When SiH2I adsorbed on (111)-oriented, Ni/Si-terminated NiSi after prior adsorption of 5.2 I atoms per nm² (1.16 nm² cell) is calculated with rev-vdW-DF2 (remark: an adsorbed state may be short-lived), the shortest adsorbate-surface Si-Si bond length is 2.39 angstrom, the d_Si–H of the adsorbed species is 1.49 angstrom and the d_Si–I of the adsorbed species is 2.49 angstrom.